Calculated properties

crystal  space group  theory  formation energy from the elements [eV per atom]
hexagonal WHfS<sub>2</sub>Te<sub>2</sub>  P-6m2  rev-vdW-DF2  -0.6